Computed values

HSE06 predicts that InPuCl4 (C2/c, no. 15) has a calculated band gap Eg of 2.81 eV.
r²SCAN+U gives ZnMnP2O7 (P-1, no. 2) a C11 of 170 GPa, a C12 of 129 GPa, a C13 of 92.3 GPa, a C22 of 231 GPa, a C23 of 83.3 GPa and a C33 of 185 GPa.
r²SCAN+U gives Ca3Fe2TiO8 (P21, no. 4) a volume of 12.0 Å³ per atom.
r²SCAN+rVV10 gives RbLiPbCl6 (P312, no. 149) an energy spacing of the two uppermost valence bands of 0.00 eV.
r²SCAN predicts that ZrCu7In5 (Imm2) has an average Bader volume per Zr atom of 16.4 Å^3, an average Bader volume per Cu atom of 13.8 Å^3 and an average Bader volume per In atom of 19.3 Å^3.
r²SCAN gives Mg5Rh2Ag (Pbam, no. 55) a σ_abs/V for a small spherical nanoparticle in water at λ = 400–700 nm of 19 μm²/μm³ and a σ_abs/V for a small spherical nanoparticle in water at λ = 700–1350 nm of 6.5 μm²/μm³.
r²SCAN+U gives Na2NiSi4O10 (P-1, no. 2) a volume magnetization μ0M of 0.11 T.
r²SCAN predicts that NaSn (I41/acd, no. 142) has an effective mass of electrons of 0.53 mₑ.
r²SCAN gives HfZr2Rh2CuAl3 (Amm2, no. 38) a shear modulus of elasticity of 71.2 GPa, a Young's modulus of 185 GPa, a negative ratio of transverse to axial strain of 0.30, a theoretical density of 7.80 g/cm^3, a modulus of hydrostatic compression of 154 GPa and a universal anisotropy index (5G_V/GR + KV/KR − 6) of 0.85.
r²SCAN gives YMg5Ni2 (Immm, no. 71) an Im ε_inter at ħω = 3 eV of 7.6 and an Im ε_inter at ħω = 5 eV of 3.5.
r²SCAN gives Li2UPu3S6 (C2/m, no. 12) a dNN(Li–S) of 2.63 Å, a dNN(Pu–S) of 2.80 Å and a dNN(U–S) of 2.80 Å.
r²SCAN+U predicts that NaNi2IO6 (R3, no. 146) has an I NQCC (absolute value) of 15.5 MHz and a highest-frequency I NQR line of 4.65 MHz.
r²SCAN gives ZrPd2Au (Pmmn, no. 59) an average Bader volume per Zr atom of 12.7 Å^3, an average Bader volume per Pd atom of 17.4 Å^3 and an average Bader volume per Au atom of 19.6 Å^3.
r²SCAN predicts that V4W4Mo3 (I4/mmm, no. 139) has an ωp of 6.43 eV, a √⟨v_F²⟩ of 6.85 ×10⁵ m/s, a resistivity–mean free path product (ρλ) of 8.91 ×10⁻¹⁶ Ω m², a smallest principal plasma frequency of 5.64 eV, a largest intraband plasma frequency of 6.80 eV and a ρλ product along the best axis of 7.98 ×10⁻¹⁶ Ω m².
r²SCAN predicts that Ca2Rh3P2 (C2/m, no. 12) has a C44 of 47.8 GPa, a C55 of 29.0 GPa, a C66 of 42.2 GPa, a C15 of -5.9 GPa, a C25 of -3.8 GPa and a C35 of 9.4 GPa.
r²SCAN+rVV10 gives Sr2BiF (Cmce) an effective hole mass parallel to a of 0.18 mₑ, a hole effective mass along the c axis of 0.38 mₑ and a b-axis hole mass mh,b of 0.90 mₑ.
r²SCAN+rVV10 gives La3SiTe2 (Immm, no. 71) a formation energy from the elements of -1.56 eV/atom.
r²SCAN+U predicts that CeHg2Co3F12 (C2/m, no. 12) has a VB effective density of states at 300 K of 4e+20 per cm³, an energy offset ΔE to the next same-spin valence band of 0.11 eV and a separation of the valence-band edges of the two spin channels of 0.17 eV.
r²SCAN gives V2IrN (R-3m, no. 166) a formation energy from the elements of -0.92 eV/atom.
r²SCAN+U predicts that RaCeBr4 (C2/c, no. 15) has a net magnetization of 0.00 μB/atom.
r²SCAN predicts that RuIrTe4 (P2/m, no. 10) has an absorptive part ε2 of the interband dielectric function averaged from 800 to 2500 nm of 6.3.
r²SCAN + SOC gives Mg2CrPt9 (P4/mmm, no. 123) an orbital magnetic moment of chromium with spins along the b axis of 0.061 μ_B and a Cr orbital magnetic moment (spin quantization axis along c) of 0.048 μ_B.
HSE06 gives Co2NiPt8 (C2/m, no. 12) a calculated band gap Eg of 0.00 eV.
r²SCAN predicts that Ba2Pt4InGa3 (P-4m2) has a width of the energy range where the principal components of Re ε differ in sign of 0.00 eV and an absorptive part ε2 of the interband dielectric function averaged from 800 to 2500 nm of 36.